Within hybrid DFT (HSE06), K3Ca12Bi4Se3Br9 [Pm-3n] is found to have a calculated band-gap energy of 2.32 eV.